Computed values

Formula; Case; Theory; Remark; Result
reaction Ru(cod)(CO)3* → Ru(cyclo[CCH2CH2CHCHCH2CH2CH])(CO)3* + H* on Ru(0001) precovered with 1.3 cod per nm²; 1.59 nm² cell, cod: 1,5-cyclooctadiene; r2SCAN+rVV10//rev-vdW-DF2; "the same calculation in rev-vdW-DF2 missed its lab check on clean surfaces' barriers; only an estimate, as no saddle converged"; "ETS relative to the gas-phase reactant -4.15 eV; change in apparent activation energy relative to the clean surface, both measured from the gas phase 0.28 eV"
the reaction (CH3)2NNH2* → N(CH3)2* + NH2* on Mo(110) precovered with 2.9 (CH3)3CN per nm²; 1.75 nm² cell; RPBE//rev-vdW-DF2; any barrier to entering the layer is left out; ETS relative to the gas-phase reactant 1.81 eV